Simulation summary

According to GGA-PBEsol, O4PtSr2 in Cmmm has a mean electron effective mass of 1.61 electron masses.
At the GGA-PBEsol level, La2O6PbTi in R-3 (remark: doubtful) shows a mean electron effective mass of 2.47 electron masses.
At the GGA-PBEsol level, BiBr5INa2Tl in P1 (remark: doubtful) shows a mean electron effective mass of 0.81 electron masses.
According to GLLB-SC, MgTlSb in P4/nmm has a mean electron effective mass of 0.23 electron masses.